{"formula": "ZnAl2GeN4", "sg": "I-42m", "xc": "derived from AMSET without the carriers' screening of phonons (r2SCAN's bands fitted to HSE06's, with spin-orbit coupling), and from the phonons' Boltzmann equation (r2SCAN)", "maximum n-type thermoelectric figure of merit at 900 K (κ_L scaled from 300 K)": 0.0216}
{"formula": "γ-LiBO2", "xc": "derived from AMSET without the carriers' screening of phonons (r2SCAN's bands fitted to HSE06's, with spin-orbit coupling), and from the phonons' Boltzmann equation (r2SCAN)", "maximum n-type thermoelectric figure of merit at 900 K (κ_L scaled from 300 K)": 0.0185}